orthorhombic HfZrRhCu (space group Amm2); r2SCAN meta-GGA; shear modulus 26.9 GPa; elastic modulus (E) 76.1 GPa; Poisson's ratio σ 0.41; crystallographic density Dx 10.3 g/cm³; bulk modulus 139 GPa; universal elastic anisotropy (AU) 21
tetragonal Co2PdAl3 (space group P4/mmm); r2SCAN meta-GGA; bulk modulus B 174 GPa
monoclinic V3WIr6 (space group P21/m); r2SCAN meta-GGA; formation energy per atom -0.48 eV atom⁻¹
rhombohedral Bi2AsSe (space group R-3m); r2SCAN+rVV10; optical dielectric constant (real part, 633 nm) -38; imaginary permittivity ε″ at 633 nm 38